Q: What does r2SCAN molecular dynamics give for the In recoil in ordered In0.5Ga0.5As (CuAu-ordered zinc blende structure, bonded to 4 As, 144-atom cell at 0 K, kicked about 3° off [111], 2° from pointing at a bonded neighbour, on a line that passes 0.1 Å from the As atom 2.6 Å ahead, one trajectory after a recoil of 10.9 eV)?
A: The ΔE_pot at 834.62 fs (relative to the pristine crystal) is 7.17 eV.

Q: What does HSE06 on r2SCAN geometries give for the P recoil in GaP (space group F-43m) (bonded to 4 Ga, 144-atom cell at 0 K, kicked about 3° off [100], 52° from pointing at a bonded neighbour, on a line that passes 1.8 Å from the Ga atom 4.2 Å ahead, one trajectory after a recoil of 13.1 eV) (remark: not checked against measurements)?
A: The highest potential energy of any trajectory frame, referenced to the ideal crystal is 11.04 eV.

Q: What does PBEsol on r2SCAN geometries give for the C recoil in SiC (space group P63mc) (4H polytype, on one of the polytype's inequivalent sites, bonded to 4 Si, 192-atom cell at 0 K, kicked about 3° off [000-1], 3° from pointing at a bonded neighbour, on a line that passes 0.1 Å from the Si atom 1.9 Å ahead, one trajectory after a recoil of 97.2 eV) (remark: not checked against measurements)?
A: The highest potential energy of any trajectory frame, referenced to the ideal crystal is 65.69 eV.

Q: What does PBEsol on r2SCAN geometries give for the N recoil in BN (hexagonal BN structure, bonded to 3 B, 192-atom cell at 0 K, at r2SCAN+rVV10's lattice, kicked along [0.76 -1 0.24 -0.22], 24° from pointing at a bonded neighbour, on a line that passes 0.6 Å from the B atom 1.3 Å ahead, one trajectory after a recoil of 32.6 eV) (remark: not checked against measurements)?
A: The highest potential energy of any trajectory frame, referenced to the ideal crystal is 21.63 eV.

Q: What does DFT (r2SCAN) give for the Ga recoil in GaSb (space group F-43m) (bonded to 4 Sb, 144-atom cell at 0 K, kicked about 3° off [111], 3° from pointing at a bonded neighbour, on a line that passes 0.1 Å from the Sb atom 2.6 Å ahead, one trajectory after a recoil of 14.3 eV) (remark: not checked against measurements; the pseudopotentials are a few % off in the closest collision)?
A: The highest potential energy of any trajectory frame, referenced to the ideal crystal is 12.61 eV.

Q: What does r2SCAN molecular dynamics give for the S recoil in WS2 (2H polytype, bonded to 3 W, 150-atom cell at 0 K, at r2SCAN+rVV10's lattice, kicked about 3° off [0001], 47° from pointing at a bonded neighbour, on a line that passes 0.2 Å from the S atom 3.1 Å ahead, one trajectory after a recoil of 35.7 eV) (remark: may be off, as a trajectory didn't conserve energy well)?
A: The ΔE_pot at 442.26 fs (relative to the pristine crystal) is 19.66 eV, the ΔE_pot at 664.46 fs (relative to the pristine crystal) is 16.85 eV, the ΔE_pot at 996.8 fs (relative to the pristine crystal) is 14.87 eV and the ΔE_pot at 1490.34 fs (relative to the pristine crystal) is 12.15 eV.

Task: estimate the r2SCAN molecular dynamics result for the Se recoil in WSe2 (2H polytype, bonded to 3 W, 150-atom cell at 0 K, at r2SCAN+rVV10's lattice, kicked about 3° off [0001], 47° from pointing at a bonded neighbour, on a line that passes 0.2 Å from the Se atom 3.3 Å ahead, one trajectory after a recoil of 42.8 eV).
Answer: ΔE_pot at 697.29 fs (relative to the pristine crystal) 23.49 eV, ΔE_pot at 1044.54 fs (relative to the pristine crystal) 18.05 eV and ΔE_pot at 1557.76 fs (relative to the pristine crystal) 16.05 eV

Q: What does DFT (r2SCAN) give for the F recoil in AlF3 (α-AlF3 structure, bonded to 2 Al, 176-atom cell at 0 K, kicked about 3° off [11-20], 39° from pointing at a bonded neighbour, on a line that passes 0.2 Å from the F atom 4.8 Å ahead, one trajectory after a recoil of 22.6 eV) (remark: not checked against measurements)?
A: The highest potential energy of any trajectory frame, referenced to the ideal crystal is 17.91 eV.